First-principles data

Compound; Space group; System; Functional; Remark; Result; measured
Sr2BiNbSe6; P4/mmm; -; MACE-MPA-0 (machine-learned potential); -; frequency of the lowest Γ-point optical mode (negative values denote imaginary frequencies) -136.7 cm⁻¹; -
hexagonal InGaS2; P63mc, hexagonal; -; PBE+D3(BJ); -; frequency of the lowest Γ-point optical mode (negative values denote imaginary frequencies) 21.73 cm⁻¹; -
trigonal Y3Al2GaO9; P-3m1, trigonal; -; MACE-MPA-0 (machine-learned potential); -; frequency of the lowest Γ-point optical mode (negative values denote imaginary frequencies) -228.3 cm⁻¹; -
InGaTe2; -; sheet; GGA-PBEsol; -; frequency of the lowest Γ-point optical mode (negative values denote imaginary frequencies) 35.98 cm⁻¹; -
tetragonal BeCuO2; I-42d, tetragonal; -; MACE-MPA-0 (machine-learned potential); -; frequency of the lowest Γ-point optical mode (negative values denote imaginary frequencies) 66.09 cm⁻¹; -
tetragonal Mg2BiVN4; I-4m2, tetragonal; -; PET-OMat-S (machine-learned potential); -; frequency of the lowest Γ-point optical mode (negative values denote imaginary frequencies) -375.9 cm⁻¹; -
monoclinic Ag2Sb2S3Te3; Cm, monoclinic; -; MACE-MPA-0 (machine-learned potential); doubtful: it relaxed to a cell whose proportions differ from the given one's by over 8%; frequency of the lowest Γ-point optical mode (negative values denote imaginary frequencies) -38.79 cm⁻¹; -
rhombohedral cadmium(II) chloride; R-3m, rhombohedral; -; r2SCAN+D3(BJ)-ATM; -; "frequency of the lowest Γ-point optical mode (negative values denote imaginary frequencies) 133.5 cm⁻¹; average high-frequency dielectric constant 3.239; n_avg (long-wavelength limit, mean over directions) 1.800; birefringence (ne − no) -0.154"; refractive index = 1.85 (at 589 nm, middle principal value)
cubic PtCu3; Pm-3m, cubic; same cell size and shape as PtNi3; GGA-PBE; -; frequency of the lowest Γ-point optical mode (negative values denote imaginary frequencies) 150.4 cm⁻¹; -
monoclinic HfZrS4; P2/m, monoclinic; [010]–[100] shear strain: +4.5%; PBE+D3(BJ); -; frequency of the lowest Γ-point optical mode (negative values denote imaginary frequencies) 64.19 cm⁻¹; -
monoclinic Li2TaSbO6; C2/m, monoclinic; -; PET-OMat-S (machine-learned potential); -; frequency of the lowest Γ-point optical mode (negative values denote imaginary frequencies) 23.71 cm⁻¹; -
tetragonal In3GaP4; P-4m2, tetragonal; ε_biax = +0.8% in the (001) plane; MACE-MPA-0+D3(BJ) (machine-learned potential); -; frequency of the lowest Γ-point optical mode (negative values denote imaginary frequencies) 63.04 cm⁻¹; -